Calculated properties

[r2SCAN] Mg-Si co-doped h-BN-like AlN (8.33% Mg, 8.33% Si of cation sites), constrained to be planar, clamped to the wurtzite phase's (0001) plane at +1% biaxial strain, one quasi-random Al40Mg4Si4N48 cell (remark: not checked against measurements): film energy relative to the wurtzite-type film = 353.7 meV per formula unit
[PBEsol] Zn-Zr co-doped h-BN-like AlN (16.7% Zn, 16.7% Zr of cation sites), constrained to be planar, clamped to the wurtzite phase's (0001) plane at +2% biaxial strain, one quasi-random Al32Zn8Zr8N48 cell (remark: not checked against measurements): film energy relative to the wurtzite-type film = 167.2 meV per formula unit